Calculated properties

Compound; System; Method; Bader atomic charge q(Ir) in the electronic ground state [e]; Atoms-in-molecules (AIM) charge on Ir with the core vacancy present and its charge counted [e]
clean Ir(111); "surface Ir atom (bonded to 9 Ir, and to C of the adsorbate; 0.1 Å above the adsorbate-free surface's top heavy atom; one of 3 alike) beside intact adsorbed CF, coverage 0.98 per nm²"; r2SCAN on r2SCAN+rVV10 geometries; 0.05; -0.11